{"compound": "aqueous conversion of [Bi(C6H6O7)(H2O)5]⁺ (distorted dodecahedral, singlet, ligand bound by 1 alcohol OH and 2 carboxyl O, protonated at carboxyl O and coordinated alcohol O) to [Bi(C6H6O7)(H2O)4]⁺ (pentagonal bipyramidal, singlet, ligand bound by 1 alcohol OH and 2 carboxyl O, protonated at carboxyl O and coordinated alcohol O)", "system": "balanced by liquid water; ligand, in any protonation state: citrate", "method": "ωB97M-V/SMD//B3LYP-D4 with no outer waters", "remark": "not checked against measurements", "Gibbs energy change under standard-state conditions at 25 °C [kJ/mol]": -0.6}
{"compound": "gaseous ZnMeI", "system": "name: iodo(methyl)zinc", "method": "G0W0@ωB97X-D3(BJ)//ωB97X-D3(BJ)", "binding energy of occupied level 1, counted from the highest, with levels of like energy grouped [eV]": 9.8}
{"compound": "gaseous MgPhCl", "system": "name: chloro(phenyl)magnesium", "method": "ωB97M-V//ωB97X-D3(BJ)", "Mg 3s AO contribution to the excess-electron MO (optimized anion) [%]": 55, "C 2p AO contribution to the excess-electron MO (optimized anion) [%]": 7, "C 2s AO contribution to the excess-electron MO (optimized anion) [%]": 5, "Cl 3p AO contribution to the excess-electron MO (optimized anion) [%]": 4, "excess-electron orbital weight outside the occupied free-atom shells (relaxed anion) [%]": 27, "r.m.s. radius of the attached electron's orbital in the geometry-optimised anion [Å]": 2.4}
{"compound": "diamond cubic Si", "space_group": "Fd-3m", "system": "Zn on Si's site, charge -2", "method": "PBEsol (partly with r²SCAN force constants) + T-matrix", "remark": "not checked against measurements", "minimum resonant phonon-scattering frequency, sharp or broad, from the phase shifts δ(ω) [THz]": 2.7}
{"compound": "reaction Co(tmeda)Cl2* → Co(tmeda)Cl* + Cl* on Si-terminated CoSi2(111) precovered with 6.1 Co per nm²", "system": "1.49 nm² cell, tmeda: tetramethylethylenediamine", "method": "optB88-vdW//rev-vdW-DF2", "remark": "the same calculation in rev-vdW-DF2 missed its lab check on clean surfaces' barriers; an adsorbed state may be short-lived; the saddle has no imaginary mode on a rigid slab", "activation energy (Ea) relative to the adsorbed reactant state [eV]": 0.01}
{"compound": "WSi2 (tungsten disilicide)", "space_group": "I4/mmm, tetragonal", "system": "F trapped at a vacancy of W, F coordinated by 1 Si, vacancy formation energy included, F referenced to F2 gas and removed W to elemental W", "method": "r²SCAN+rVV10 on rescaled r²SCAN geometries", "remark": "not checked against measurements; vacancy energies converge slowly with the cell's size in this crystal", "dissolution energy neglecting zero-point vibrations [eV]": 1.47, "dissolution energy with r2SCAN zero-point correction [eV]": 1.51}
{"compound": "TiSi2 (titanium disilicide)", "space_group": "Cmcm, orthorhombic", "system": "dissolved Ta, element-rich limits at μi = μi(pure element) or where a vacancy formation energy reaches zero, other compounds neglected", "method": "RPBE on r²SCAN geometries", "remark": "not checked against measurements", "activation energy for interstitial diffusion at equilibrium under Ti-rich conditions, referenced to the most stable site [eV]": 5.80, "activation energy for interstitial diffusion at equilibrium under Si-rich conditions, referenced to the most stable site [eV]": 7.13}
{"compound": "Ni(tmeda)Cl2(ads) + Al(C2H5)2(ads) → Ni(tmeda)Cl(ads) + Al(C2H5)2Cl(ads) on NiAl(100) with Al termination", "system": "tmeda: tetramethylethylenediamine", "method": "harmonic transition-state theory on RPBE//rev-vdW-DF2", "remark": "further bonds break past the saddle", "log₁₀(k1/s⁻¹), forward step, per site with θ = 1 for each adsorbed reactant, T = 200 °C": 6.5, "log₁₀(k1/s⁻¹), forward step, per site with θ = 1 for each adsorbed reactant, T = 300 °C": 7.4, "log₁₀(k1/s⁻¹), forward step, per site with θ = 1 for each adsorbed reactant, T = 400 °C": 8.1, "log10 of the reverse reaction rate per site in s⁻¹ at unit coverages and 300 °C": 7.1}
{"compound": "zircon (ZrSiO4)", "system": "(H(i)–H(i)) defect complex, charge -1, spin 1/2, about C1 symmetry, nucleus: H with 1 H at 0.74 Å and 1 Zr at 2.29 Å, part of the defect, 2.74 Å from the atom with the most spin", "method": "PBEsol on HSE06 geometries", "remark": "this charge is never the stable one", "¹H isotropic hyperfine coupling constant [MHz]": 7.43, "axial component b of the ¹H hyperfine tensor (with A∥ = a + 2b) [MHz]": -3.60, "net spin within the atom's Voronoi cell [electrons]": 0.031}
{"compound": "clean (100) surface of TiN", "system": "C atom (in C10H24N3W; bonded to N and 3 C; one of 2 alike) of the adsorbed product of the step W(NtBu)2(NMe2)2 → W(NtBu)2(NMe2)* + NMe2*, adsorbate coverage of 0.86 per nm²", "method": "r²SCAN ΔSCF on r²SCAN+rVV10 geometries", "remark": "its lab check passed, but had no case like this; the product may have lower forms; the hole is probably overscreened in this small cell; a charge-transfer final state, so the main line may lie higher", "C 1s BE (vs. EF, one-point calibration to experiment) [eV]": 286.78}
{"compound": "PbZrO3", "space_group": "Pbam", "system": "B on O's site, on the 4f site with 2 Zr neighbours at a mean 2.05 Å", "method": "r2SCAN", "remark": "this charge state isn't settled", "nearest-neighbour B–O distance, charge state +5 [Å]": 1.37, "B dopant offset from the lattice site at q = +5 [Å]": 2.43, "nearest-neighbour B–O distance, charge state +4 [Å]": 1.38, "B dopant offset from the lattice site at q = +4 [Å]": 2.53, "nearest-neighbour B–Zr distance, charge state -3 [Å]": 2.30, "B dopant offset from the lattice site at q = -3 [Å]": 0.12}
{"compound": "reaction Cr(CO)4(N2)(g) + e⁻ → Cr(CO)3(N2)⁻(g) + CO⁺(g) + e⁻", "method": "ωB97M-V//ωB97X-D3(BJ)", "remark": "not checked against measurements; the double hybrid and the other functionals disagree", "minimum energy thermochemically required for the reaction at 0 K [eV]": 14.37}
{"compound": "Cd-substituted wurtzite ZnO (25% cation-site substitution)", "system": "film orientation (0001), +3% biaxial strain, single quasi-random Zn36Cd12O48 supercell, lowest unconstrained path located for switching 48 formula units", "method": "r2SCAN", "remark": "not checked against measurements", "energy barrier for polarization reversal [meV per formula unit]": 40.7}
{"compound": "hexagonal lanthanum oxide", "space_group": "P-3m1, trigonal", "system": "Cr(La), charge 0, spin 3/2, about Cs symmetry, nucleus: La with 7 O at 2.34 to 2.74 Å, 3.38 Å from the atom with the most spin, mean of 3 alike", "method": "PBEsol on HSE06 geometries", "remark": "hardly checked against measurements for such a metal; the isotropic part lacks core polarization", "A_iso(¹³⁹La) [MHz]": 13.3, "lanthanum-139 axial hyperfine parameter b (with A∥ = a + 2b) [MHz]": 0.74}
{"compound": "amorphous InZnO_x (In/Zn = 5/1)", "system": "O atom (neighbours In at 2.14 Å (which has 6 O), In at 2.14 Å (5 O), Zn at 2.15 Å (5 O), In at 2.25 Å (6 O)), defect-free quenched configuration #6, spectral broadening 1 eV, measured ZnO peak used as the energy calibration standard", "method": "r²SCAN with half a core hole", "remark": "such values missed their lab check; a learned potential made the glass", "onset energy of the oxygen K-edge NEXAFS spectrum at the 0.25 Mb level [eV]": 531.36, "normalized first moment of the O K-edge XAS spectrum over 528–548 eV [eV]": 538.41, "O K-edge XAS peak position (1st of 2 peaks) [eV]": 533.4, "energy of the 2nd of 2 maxima in the oxygen K-edge X-ray absorption spectrum [eV]": 539.6}
{"compound": "clean InAs(110)", "system": "neutral Al atom on In's site, 1.57 nm² cell", "method": "rev-vdW-DF2//r²SCAN+rVV10", "remark": "r2SCAN+rVV10 missed its lab check", "segregation energy from the sixth atomic layer to the top atomic layer, negative if favourable [eV]": 0.31, "segregation energy from the sixth atomic layer to the second atomic layer, negative if favourable [eV]": 0.02, "segregation energy from the 6th to the 3rd atomic layer, negative if favorable [eV]": -0.01, "energy of the atom in the fourth layer relative to the sixth layer [eV]": 0.00}
{"compound": "wurtzite zinc oxide", "system": "B(O), charge state +3, off-site B (interstitial–vacancy-like), free-carrier scattering neglected, defect concentration 1×10²⁰ cm⁻³, directionally averaged", "method": "r²SCAN + T-matrix and Boltzmann transport", "remark": "this method missed its lab check on dopants that give free carriers; the defect's scattering is probably a little low", "lattice thermal conductivity (T = 300 K, boundary mean free path Λb = 20 nm) [W/m·K]": 6.69, "lattice thermal conductivity (T = 300 K, boundary mean free path Λb = 100 nm) [W/m·K]": 9.76, "lattice thermal conductivity (T = 300 K, boundary mean free path Λb = 1000 nm) [W/m·K]": 13.3}
{"compound": "reactant complex of the gas-phase silylation Cu(iPr-amd) + Si2Cl6 → Cu(SiCl3) + SiCl3N(C(CH3)(NCH(CH3)2))(CH(CH3)2)", "system": "singlet; iPr-amd: N,N'-diisopropylacetamidinate", "method": "PW6B95-D3(BJ)//ωB97X-D3(BJ)", "remark": "not checked against measurements", "H − H(separated reactants) at 298 K [kJ/mol]": -145.9}
{"compound": "clean Ta(110) surface after uptake of 4.3 O atoms/nm²", "system": "reaction O(g) → O(surface), 0.92 nm^2 surface supercell", "method": "rev-vdW-DF2//r²SCAN+rVV10", "remark": "r2SCAN+rVV10 missed its lab check", "avg. reaction energy, zero to current coverage [eV]": -8.17}
{"compound": "zinc-blende GaAs", "space_group": "F-43m", "system": "Be on Ga's site next to O on As's site, charge -1, spin 1/2, about Cs symmetry, nucleus: As with 4 Ga at 2.46 Å, 6.21 Å from the atom with the most spin, mean of 2 alike", "method": "DD-PBE0 on HSE06 geometries", "remark": "this charge is never the stable one; rough, as it's sensitive to the k-mesh; the sign means little, as η is near 1", "⁷⁵As NQCC [MHz]": -6.53}
{"compound": "amorphous InZnO_x (In/Zn = 1/1)", "system": "12 non-hydroxyl O atoms (those within 4 Å of the defect) at interstitial H (charge -1; as a hydroxyl; nearest metals Zn at 2.6 Å, Zn at 2.6 Å, In at 2.7 Å, In at 2.7 Å and Zn at 3.0 Å)", "method": "r2SCAN", "remark": "not checked against measurements; a learned potential made the glass; it may ionize in a larger cell; metals trap two of the electrons, and in HSE06 such forms are almost never as stable as charge +1; includes a lasting rearrangement of the glass; without the cell's charged background, about 0.2 eV higher per unit of positive charge", "mean initial-state O 1s core-level shift (CLS) in binding energy vs. the same atoms without the defect [eV]": -0.05}
{"compound": "reaction in water in which H2O2, acting with HF, oxidizes the Si–Ge bond of Si(GeH3)2(OH)-GeH3 (a molecular model of SiGe)", "system": "3 extra waters included explicitly, relative to the preassociated etchant at 1 M, multistep oxidation path", "method": "ωB97M-V/C-PCM//B3LYP-D4", "remark": "this method missed its lab check; a structure keeps a stray imaginary mode", "G(TS2) − G(separated reactants), Ge–O forms, Si–Ge breaks, O–O breaks, 4 H transfers, 25 °C [kJ/mol]": 94.9}
{"compound": "4H-SiC", "space_group": "P63mc", "system": "Cl on C's site next to Ti on Si's site, 4H polytype, charge 0, spin 1/2, on the quasi-cubic site of C and the quasi-cubic site of Si, about Cs symmetry, nucleus: Ti with 4 C at 1.96 to 2.39 Å, 1 Cl at 2.41 Å and 1 Si at 2.64 Å, part of the defect and with the most spin", "method": "HSE06", "remark": "transition-metal guests' couplings missed their lab check; the ground state is unsure; much of the isotropic part may be the PAW potential's error; the orbital term is left out, and may be large", "isotropic part of the ⁴⁷Ti hyperfine tensor [MHz]": 36.2}
{"compound": "protolytic elimination of HF from WOF4 + PH3 to form WO(PH2)F3 in the gas phase", "method": "ωB97X-D3(BJ)", "ΔSr(T = 298 K, P = 1 bar) [J/(mol K)]": 3.4, "ZPE contribution to the enthalpy of reaction [kJ/mol]": 1.8}
{"compound": "loss of one F atom from adsorbed AlF2I to the surface, forming AlFI* and F*, on Al-terminated Ni2Al3(10-11)", "method": "RPBE//rev-vdW-DF2", "activation energy (Ea) relative to the adsorbed reactant state [eV]": 0.56, "apparent activation barrier, referenced to the gas-phase reactant [eV]": -1.47}
{"compound": "fluorinated monoclinic ZrO2(-111), with 18.0 F per nm²", "system": "reaction Zr(OH)2* + 2 F* → Zr vacancy + ZrF2(OH)2(g) at a top Zr atom (originally bonded to 6 F; already out on the surface, 6.4 Å from its lattice site), in a rebuilt form of the surface, 1.33 nm² cell", "method": "r²SCAN+rVV10", "remark": "not checked against measurements; a state may be metastable; includes a rearrangement of the surface; the surface has many rebuilt forms, and lower ones may exist; the surface is metastable, as it has a lower form", "desorption energy of the volatile etch product [eV]": 3.35}
{"compound": "bixbyite In2O3", "space_group": "Ia-3", "system": "Sc migration by the vacancy mechanism, path: the lowest for long-range travel, on In's site, paired with a vacancy of In, charge -3", "method": "PBEsol", "remark": "not checked against measurements", "E_mig [eV]": 2.09}
{"compound": "Zn at the Σ13 (510)[001] symmetric tilt grain boundary in fcc Cu", "system": "most stable site, one solute atom per 0.98 nm²", "method": "r2SCAN", "solute-to-nearest-Cu distance for the Zn solute [Å]": 2.58, "Bader charge of the Zn solute [e]": 0.33, "volume of the Voronoi polyhedron around the Zn solute [Å3]": 14.8}
{"compound": "solid Pd(C9H5F5NO)2 (C9H5F5NO has SMILES [O-]C(=Cc1ccccn1)C(F)(F)C(F)(F)F)", "system": "molecular solid, P21/c, 2 f.u. per primitive cell", "method": "r²SCAN+rVV10//rev-vdW-DF2", "remark": "the same calculation in rev-vdW-DF2 missed its lab check on differences between like compounds", "subl. enthalpy (298 K) [kJ/mol]": 174.1}
{"compound": "α-cristobalite SiO2(101) with a single-silanol density of 4.9 nm⁻²", "system": "band of the O-H stretch of weakly hydrogen-bonded OH bonded to Si (the lower in wavenumber of 2 such; one mode per cell) at the reacting site before the step O-H* + InMe3 → O-InMe2* + CH4, supercell cross-section 1.6 nm²", "method": "r²SCAN+rVV10", "mean length of the bonds involved in the stretch [Å]": 0.968, "Cartesian IFC between the bonded atoms in the bond direction [eV/Å²]": 47.1, "length of the H···O hydrogen bond [Å]": 2.30}
{"compound": "Hf2Si2O5N2 glass", "system": "reaction Si-N + HBr → Si-Br + H-N of one molecule with one Si-N bond, at one 1.75 Å bond picked for a low transition state and as typical, with the attacked Si bonded to 2 O and 2 N, and the leaving N to 3 Si at angles of 110° and 120° to the bond", "method": "r²SCAN on r²SCAN+rVV10 geometries", "remark": "barely checked against measurements; a learned potential made the glass; other bonds change too; probably about 0.2 eV too low, to judge by coupled cluster on molecules; the search is unsure in glasses with a metal; includes the molecule's move from another atom, where it may react more easily; the attacked bond doesn't fully break; a higher saddle may lie on the way", "reaction barrier measured from the molecule's most stable state beside the bond [eV]": 0.41}
{"compound": "gaseous TiC17H35NO5 in the saturated vapor over solid Ti2(C8H14NO2)2(OiPr)6 (C8H14NO2 has SMILES COCCN=C(C)C=C(C)[O-])", "system": "molecular lattice, sp. gr. P-1, primitive-cell Z = 1, hypothetical packing borrowed from the Zr congener", "method": "PBE0-D4//rev-vdW-DF2", "remark": "the same calculation in rev-vdW-DF2 missed its lab check on differences between like compounds; melting and decomposition are ignored; this method overstates metal-organics' vapor pressures, on average over tenfold; a very soft mode may overstate the entropy and pressure", "vapour-phase mole fraction at the temperature where the vapour pressure reaches 1 Torr": 1}